Computed values

PBEsol ΔSCF on r2SCAN+rVV10 geometries predicts that a surface O atom (bonded to 2 Hf, and to Ge of the adsorbate; 0.7 Å below the adsorbate-free surface's top heavy atom) beside reacted GeCl4 (split into Cl3Ge (on Hf and O) and Cl (on Hf)) on monoclinic HfO2(-111) hydroxylated to 2.3 bridged and 2.3 terminal OH groups/nm² (coverage 0.76 × 10¹⁴ cm⁻²) (remark: its lab check passed, but had no case like this; other products may be lower) has an O 1s BE (vs. E_vac of the adsorbate-free surface, one-point calibration to experiment) of 535.52 eV and an O 1s CLS relative to the substrate component of 0.17 eV.